At the r2SCAN meta-GGA level, Zr at the Hf position in baddeleyite-type HfO2 (remark: this charge state isn't settled) shows a shortest Zr–O separation, defect charge +1 of 2.05 angstrom and a Δr(Zr) from the lattice site, q = +1 of 0.06 angstrom.
According to HSE06 hybrid DFT, Zr at the Ga position in rhombohedral ZnInGaO4 (R3m, No. 160) has a shortest Zr–O separation, defect charge +1 of 1.98 angstrom and a Δr(Zr) from the lattice site, q = +1 of 0.02 angstrom.
At the DD-RSH-CAM level, Zr on Ba's site in tetragonal BaTiO3 (P4mm) (remark: the perfect host is probably unstable at 0 K) shows a shortest Zr–O separation, defect charge +2 of 2.01 angstrom, a Δr(Zr) from the lattice site, q = +2 of 0.86 angstrom, a shortest Zr–O separation, defect charge +1 of 2.00 angstrom and a Δr(Zr) from the lattice site, q = +1 of 0.85 angstrom.
According to DD-RSH-CAM, Zr at the Be position in α-BeO has a shortest Zr–O separation, defect charge -1 of 2.02 angstrom, a Δr(Zr) from the lattice site, q = -1 of 0.52 angstrom, a shortest Zr–O separation, defect charge -2 of 2.05 angstrom, a Δr(Zr) from the lattice site, q = -2 of 0.54 angstrom, a shortest Zr–O separation, defect charge -4 of 2.01 angstrom and a Δr(Zr) from the lattice site, q = -4 of 0.38 angstrom.